Calculated properties

PBEsol run on Pca2₁ Hf0.25Zr0.75O2 with 3.12% Si on the cation sites, unstressed, a single quasi-random Zr24Hf7SiO64 supercell, uniform P reversal in which polar and spacer layers trade places (remark: not checked against measurements) finished: energy of the polarization-reversed state with respect to the starting state, for a fixed dopant arrangement = 0.6 meV per formula unit, spontaneous polarization P_s (half the switched charge along c) = 49.0 μC/cm2
HSE06-D3(BJ)//r2SCAN+rVV10 run on bare MgO(100), etch step CCl4(g) → CCl3 (on 2 Mg) + Cl (on 2 Mg), where the CCl3 is held only through its Cl, with no bond from its C to the surface (CCl4 breaking its C-Cl bond), 1.41 nm² cell (remark: not checked against measurements; the saddle may be that of another motion) finished: E_a (from the adsorbed state) = 1.57 eV, transition-state energy relative to the separated reactants = 0.88 eV, largest energy rise from any state to a later one on the reaction profile (overall barrier) = 1.57 eV
r²SCAN run on an O vacancy near the interface of SiO2 on 4H-SiC(1-100), 2.0 Å into the amorphous SiO2 from interface 1, at a site bonded to 2 Si, Fermi level at the VBM of 4H-SiC, against O2 molecules (remark: one site in one model; not checked against measurements) finished: E_form(q = +2) = 6.94 eV
r²SCAN run on amorphous In-Ga mixed oxide with a molar In-to-Ga ratio of 1:2, O atom (bonded to 3 In and 1 Ga; 3.72 Å from the defect) at an O vacancy holding one H (charge +1; as H on metal; the missing O was bonded to 3 Ga; nearest metals Ga at 1.9 Å, Ga at 2.3 Å, Ga at 2.7 Å, Ga at 2.9 Å and Ga at 2.9 Å) (remark: not checked against measurements; a learned potential made the glass; without the cell's charged background, about 0.2 eV higher per unit of positive charge; with the core hole its sign may differ) finished: initial-state O 1s core-level binding energy shift relative to the O average in the defect-free film = 0.04 eV, O 1s binding energy shift without final-state effects, relative to the same atom in the absence of the defect = 0.00 eV
r2SCAN+rVV10 on rescaled rev-vdW-DF2 geometries run on O penetration into Pd(111), initial state: most stable subsurface site down to 2.15 Å, final state: most stable site 2.15–4.3 Å deep, moving atom: the most weakly adsorbed of 3 O per cell (5.0 nm⁻²), others remain adsorbed (remark: not checked against measurements) finished: E_a (overall, without ZPE) = 1.78 eV
HSE06 run on baddeleyite (zirconium dioxide), lanthanum at the zirconium position, total spin moment of 1 μB in the 0 charge state and 0 μB in the -1 charge state (remark: the same atoms are lower as another defect) finished: total mass-weighted distortion ΔQ (0/-1) = 2.94 amu^½ Å, maximum ionic displacement between the 0 and -1 charge states = 0.27 Å
HSE06 run on rutile GeO2 (P42/mnm), N on O's site, net spin 1 μB at charge +2 and 0 μB at charge +1, in a metastable form at charge +2 (remark: one charge is never the lowest (negative U)) finished: total mass-weighted distortion ΔQ (+2/+1) = 3.08 amu^½ Å, maximum ionic displacement between the +2 and +1 charge states = 0.38 Å
LAK on r2SCAN geometries run on amorphous phase of In-Ga-Zn-O with 1:4:1 cation stoichiometry, O atom (bonded to 2 In and 1 Ga; to 3 In and 1 Ga without the defect; 2.58 Å from the defect) at interstitial H (charge -1; as a hydroxyl; nearest metals Ga at 2.5 Å, Zn at 2.7 Å, In at 2.7 Å, Ga at 3.0 Å and In at 3.0 Å) (remark: such values missed their lab check; a learned potential made the glass; it may ionize in a larger cell; metals trap two of the electrons, and in HSE06 such forms are almost never as stable as charge +1; includes a lasting rearrangement of the glass) finished: ¹⁷O QCC (C_Q) = 3.68 MHz